Simulation summary

4H-silicon carbide [P6$_3$mc], substitutional vanadium on the Si site paired with substitutional Sc on the Si site, 4H polytype, charge -1, spin 1/2, on the quasi-cubic site of Si and the quasi-cubic site of Si, about C1 symmetry, nucleus: Si with 4 C at 1.82 to 1.89 Å, 3.14 Å from the atom with the most spin by DD-PBE0 on HSE06 geometries (remark: the isotropic part lacks core polarization) → ²⁹Si isotropic hyperfine coupling constant -32.8 MHz, axial spin-dipolar term b of the ²⁹Si A-tensor (A∥ = a$_{iso}$ + 2b) -2.15 MHz
diamond cubic silicon [Fd$\bar{3}$m], (Co$_{i}$ + In$_{Si}$) complex, charge 0, spin 1, about C3v symmetry, nucleus: Si with 3 Si at 2.33 to 2.34 Å, 1 In at 2.59 Å and 1 Co at 2.80 Å, 2.8 Å from the atom with the most spin, mean of 3 alike by HSE06 (remark: the isotropic part lacks core polarization) → ²⁹Si isotropic hyperfine coupling constant -15.3 MHz, axial spin-dipolar term b of the ²⁹Si A-tensor (A∥ = a$_{iso}$ + 2b) -0.78 MHz
Si2N2O [Cmc21], Cr on Si's site, charge +1, spin 1/2, about C1 symmetry, nucleus: Si with 1 O at 1.61 Å and 3 N at 1.71 to 1.75 Å, 3.12 Å from the atom with the most spin by HSE06 (remark: the isotropic part lacks core polarization) → ²⁹Si isotropic hyperfine coupling constant -21.1 MHz, axial spin-dipolar term b of the ²⁹Si A-tensor (A∥ = a$_{iso}$ + 2b) -1.70 MHz
theta-Al2O3 [C2/m], Si on Al's site next to a vacancy of O, charge 0, spin 1/2, on the Al site with 4 O at a mean 1.77 Å and the O site with 3 Al at a mean 1.79 Å, about C1 symmetry, nucleus: Si with 3 O at 1.70 to 1.75 Å and 1 Al at 2.45 Å, part of the defect, 3.27 Å from the atom with the most spin by PBEsol on HSE06 geometries (remark: the isotropic part lacks core polarization) → ²⁹Si isotropic hyperfine coupling constant -398 MHz, axial spin-dipolar term b of the ²⁹Si A-tensor (A∥ = a$_{iso}$ + 2b) -19.4 MHz
zinc-blende SiGe [F-43m], Hg on Si's site, an ordered alloy, charge -1, spin 1/2, about Cs symmetry, nucleus: Si with 4 Ge at 2.40 Å, 5.97 Å from the atom with the most spin, mean of 2 alike by r²SCAN on HSE06 geometries (remark: sensitive to the k-mesh; the isotropic part lacks core polarization) → ²⁹Si isotropic hyperfine coupling constant -10.5 MHz, axial spin-dipolar term b of the ²⁹Si A-tensor (A∥ = a$_{iso}$ + 2b) -2.16 MHz